According to r2SCAN+rVV10, a surface Hf atom (bonded to 4 O, and to C of the adsorbate; 0.8 Å below the adsorbate-free surface's top heavy atom) beside reacted AlMe3 (split into C2H6Al (on Hf and O) and CH3 (on Hf)) on bare monoclinic HfO2(001) (coverage 0.95 per nm²) (remark: the surface is metastable, as it has a lower form; other products may be lower) has a shortest bond length Hf-O of 1.93 Å, a longest bond length Hf-O of 2.20 Å and a bond length Hf-C (to the adsorbate) of 2.24 Å.
According to ωB97X-D3(BJ), gaseous InCl2(StBu)⁻ (doublet, anion of: (tert-butanethiolato)dichloroindium) has a zero-point energy of 3.428 eV.
According to ωB97M-V//ωB97X-D3(BJ), the gas-phase dissociation GeMe(OMe)2⁺ → Ge(OMe)2⁺ (rearranged) + CH3 (remark: not checked against measurements) has a dissociation energy at 0 K of 3.22 eV.
At the RPBE ΔSCF on r2SCAN+rVV10 geometries level, a surface Ru atom (bonded to 9 Ru, and to Si of the adsorbate; level with the adsorbate-free surface's top heavy atom) beside reacted SiMe3(OEt) (split into C4H11OSi (on Ru) and CH3 (on Ru)) on bare Ru(0001) surface (surface concentration Γ = 0.99 nm⁻²) (remark: its lab check passed, but had no case like this; other products may be lower) shows a core-level Ru 3d5/2 binding energy (from the Fermi level, calibrated to one measured line) of 279.59 eV and a core-level Ru 3d5/2 binding-energy shift (relative to the substrate's own line) of -0.40 eV.
According to RPBE, a single Ru adatom on Cu(100) with Mg in a quarter of its top layer (remark: not checked against measurements; the adatom is metastable, as it's lower once it enters or rearranges the surface; the added element's arrangement is assumed) has a hopping diffusion barrier in the easiest direction of 0.772 eV and a barrier for exchange with a surface atom of 0.040 eV.
At the r2SCAN ΔSCF on r2SCAN+rVV10 geometries level, a surface Si atom (bonded to 3 O, and to S of the adsorbate; 1.2 Å below the adsorbate-free surface's top heavy atom) beside adsorbed atomic S on OH-terminated α-cristobalite SiO₂(101) bearing 4.9 single Si–OH groups per square nanometer (surface concentration Γ = 0.61 nm⁻²) (remark: its lab check passed, but had no case like this; at best metastable, as a reacted form is lower; a bond of the surface opens) shows a core-level Si 2p3/2 binding energy (from the vacuum level of the adsorbate-free surface, calibrated to one measured line) of 108.18 eV, a core-level Si 2p3/2 binding-energy shift (relative to the substrate's own line) of -0.46 eV, an initial-state part of the Si 2p3/2 shift (relative to the substrate's own line) of -0.13 eV and a final-state (screening) part of the Si 2p3/2 shift (relative to the substrate's own line) of -0.33 eV.
At the HSE06 level, germanium on the hafnium site in hafnon (hafnium silicate) (charge -1, spin 1/2, about C2v symmetry, nucleus: Si with 4 O at 1.62 to 1.63 Å, 3.5 Å from the atom with the most spin, mean of 2 alike) (remark: this charge is never the stable one; the isotropic part lacks core polarization) shows an isotropic ²⁹Si hyperfine coupling a of -19.9 MHz and an axial ²⁹Si hyperfine coupling b (A∥ = a + 2b) of -1.95 MHz.
According to r²SCAN, B migration by the interstitial mechanism in TiSi2 [Fddd] (at the highest saddle for diffusion in three dimensions, B next to 4 Si and 1 Ti, host Si displaced off the lattice sites) (remark: rough, from a coarse k-mesh) has a relaxation volume of 8.7 Å³.
At the RPBE on r2SCAN+rVV10 geometries level, a shorted metal-insulator-metal capacitor with VN(001) electrodes and a wurtzite AlN(0001) dielectric (8 cation layers thick, rock-salt VN strained to match the film, abrupt interfaces, single domain) (remark: not checked against measurements; the electrode is strained by up to 7.3%; an electrode reconstructed; sensitive to spin) shows an out-of-plane electric field in the film (negative if it opposes the polarization) of 0.6 MV/cm.
According to r2SCAN+rVV10, NH₂ adsorbed at the bare (101) facet of anatase-phase TiO₂ (associative (non-dissociative) adsorption at 0.86 nm⁻²) has a net Bader charge on the adsorbate of 0.05 e, a vacuum level shift on adsorption of -0.73 eV and a magnitude of the adsorbate's Hirshfeld spin moment of 0.92 μB.
According to HSE06 on r2SCAN geometries, interstitial Cr at the perfect 60° dislocation in Si (silicon) [Fd3̄m] (Burgers vector 1/2⟨110⟩, line along ⟨110⟩, glide plane (111), core structure: glide set, with a 5/7 ring and its core atoms paired along the line, one defect per 15.4 Å of line) (remark: the same calculation in r2SCAN missed its lab check) has a binding energy to the dislocation (positive if they attract, Fermi level 0.23 eV above the valence band) of 0.66 eV and a binding energy to the dislocation (positive if they attract, Fermi level 0.73 eV above the valence band) of 0.66 eV.
At the optB88-vdW//rev-vdW-DF2 level, the reaction SiClN(CH3)2* → N(CH3)2* + SiCl* on Si-terminated IrSi(011) (axes b < a < c) (remark: the same calculation in rev-vdW-DF2 missed its lab check) shows an activation barrier from the adsorbed reactant of 0.79 eV.
According to optB88-vdW//r2SCAN+rVV10, the reaction [C2H3O2]* + WF6 → F* + [C2H3O2]WF5* at a full inhibitor layer of acetic acid (bound by AcOH + OH* → C2H3O2* + H2O; 5.4 per nm²) on amorphous Al₂O₃ surface bearing 7.2 OH groups per nm² (cell footprint 1.11 nm²) (remark: not checked against measurements; an unconfirmed saddle; one patch of a glass that a learned potential made; other bonds change too; the reference layer relaxed to a lower form; the slab has a lower form) has a transition-state energy (relative to the separated reactants) of 0.87 eV and an activation barrier (from the adsorbed state) of 1.31 eV.
According to r²SCAN, an O atom (bonded to 3 In and 1 Zn; 3.63 Å from the defect) at interstitial H (charge -1; as H on metal; nearest metals Zn at 1.6 Å, Ga at 1.9 Å, Zn at 2.7 Å, Zn at 3.0 Å and Zn at 3.6 Å) in amorphous InGaZnO4 (remark: such values missed their lab check; a learned potential made the glass; usually not the lowest form at this charge) has a quadrupole coupling C_Q of ¹⁷O of 2.04 MHz and a field-gradient asymmetry η of 0.64.
According to r2SCAN ΔSCF, a metal with a share of the trapped electrons at an O vacancy holding one H (charge -1; with two electrons trapped on metals) in amorphous In-Ga-Zn-O (In:Ga:Zn = 1:1:2) (remark: not checked against measurements; a learned potential made the glass; most sites may ionize in a larger cell; some sites include a lasting rearrangement of the glass; most sites are probably less stable than at charge +1) has a scatter (1σ) of the core-level Zn 2p binding-energy shift (over 6 sites where that is Zn) of 0.17 eV.
At the HSE06 on r2SCAN geometries level, an O atom (bonded to 3 Ga at 1.83 to 1.98 Å) in amorphous In-Ga-Zn-O (In:Ga:Zn = 1:4:1) (defect-free quenched configuration #1) (remark: such values missed their lab check; a learned potential made the glass) shows a quadrupole coupling C_Q of ¹⁷O of 5.08 MHz.